{"formula": "SrYAl4", "sg": "F-43m", "xc": "HSE06", "near-Fermi-level density of states (DOS, window half-width ≈ 0.2 eV) [states/eV per atom]": 0.466}
{"formula": "HgCd3SSe3", "sg": "Cm", "xc": "r²SCAN", "hole effective mass (harmonic mean over directions) [m_0]": 0.191, "highest zone-center phonon frequency of the computed cell [cm-1]": 260.5}